Computed values

PBEsol run on Ca₃Pd₂Au (space group P4/mmm, no. 123) finished: formation energy from the elements = -0.67 eV/atom
optB88-vdW run on LaTaGe (space group P4/nmm, no. 129) finished: N(E) within ~0.2 eV of E_F = 0.749 states/eV per atom
r2SCAN+D3(BJ)-ATM run on Rh2PdZn9 (space group P4/mmm), neutral Pd vacancy, 48-atom cell, from the pure elements finished: formation energy E_f = 1.41 eV
PET-OMat-S (machine-learned potential) run on In6N5As (space group P31m), neutral As-on-In antisite (site 1 of 3), 36-atom cell, from the pure elements finished: formation energy E_f = 1.92 eV
PBEsol run on (110) TaSi₂C₃ surface (space group Cmc2₁, no. 36), 14.8-Å-thick slab finished: work function = 3.45 eV
PBEsol run on Hf₂PdAg₃ (space group P4mm, no. 99), neutral vacancy on the silver sublattice (next to 4 Ag, 5 Hf and 1 Pd), 24-atom supercell, elemental reference states finished: formation energy E_f = 1.59 eV
r²SCAN run on Nb4SnC2P (space group P-6m2) finished: N(E) within ~0.4 eV of E_F = 0.415 states/eV per atom
CAM-B3LYP run on Cu₆SnWSe₈ (space group F4̄3m, no. 216), copper-site manganese, 1/24 substitution finished: total spin moment m_s of the cell = 4 μ_B, maximum site-projected spin moment = 4.202 μ_B
PBEsol run on MgCu₂SnTe₄ (space group P4̄2m, no. 111) finished: C44 = 21.61 GPa, Poisson's ratio ν_H in the Hill approximation = 0.345
HSE06 run on Ga₂GeBi (space group I4̄2d, no. 122) finished: N(E) within ~0.2 eV of E_F = 0.443 states/eV per atom
HSE06 run on Ti4TaRu5 (space group P4/mmm), (110) surface, 6.5 Å film (remark: doubtful: it includes the strain energy of another functional's geometry) finished: surface energy per unit area = 2.88 J/m^2
HSE06 run on tricalcium dinitride (space group P3̄m1, no. 164) finished: calculated bandgap energy = 2.74 eV [expt.: Ca3N2 (α, anti-bixbyite, Ia-3): band gap = 1.55 eV]
r2SCAN+SOC run on PdV₂S₂Se₄ (space group C2/m, no. 12), ultrathin sheet, number of layers: 1 (remark: doubtful: it includes the strain energy of another functional's geometry) finished: formation energy from the elements = -0.65 eV/atom
TASK run on cadmium monoxide, (101̄0) thin film, about 13 Å thick, with sulfur in place of the outermost oxygen finished: EA = 5.34 eV
HSE06 run on In₂Al₅P₅As₂ (space group R3m, no. 160) finished: calculated maximum gap around the Fermi energy = 1.771 eV, calculated E_gap (HOMO-LUMO) = 1.771 eV
HSEsol run on Mg₂PdZn₅ (space group I4/mmm, no. 139), magnesium-site manganese, 1/8 substitution (remark: doubtful) finished: total spin moment m_s of the cell = 4.176 μ_B